Calculated properties

Compound & Case & Theory & Remark & Initial-state In 1s binding-energy shift (relative to its element's mean in the defect-free film) [eV] & Initial-state In 1s binding-energy shift (relative to the same atom without the defect) [eV] \\
\hline
InGaZnO4 (amorphous, low density, 5.24 g/cm³) & In atom (bonded to 4 O; 3.07 Å from the defect) at interstitial H (charge +1; as a hydroxyl; nearest metals Ga at 2.5 Å, Ga at 2.6 Å, Zn at 2.6 Å, In at 2.7 Å and Ga at 2.9 Å) & r2SCAN & not checked against measurements; a learned potential made the glass; without the cell's charged background, about 0.2 eV higher per unit of positive charge; with the core hole its sign may differ & 0.13 & -0.04 \\